First-principles data

crystal & case & theory & remark & E_ads of the molecule (negative = bound) [eV] \\
\hline
Mo(110) (clean surface) & isopropoxodimethylaluminium adsorbed, 1.12 nm² of surface per supercell & optB88-vdW//r2SCAN+rVV10 & not checked against measurements & -2.50 \\
amorphous Si3N4 with surface densities of 4.3 NH2 and 4.3 NH per nm² & MoO2Cl2 adsorbed on a full inhibitor layer of phenol (bound by phenol → C6H5O* + H*; 1.7 per nm²), 1.16 nm² of surface per supercell & rev-vdW-DF2//r2SCAN+rVV10 & not checked against measurements; one patch of a glass that a learned potential made; the slab has a lower form & -1.19 \\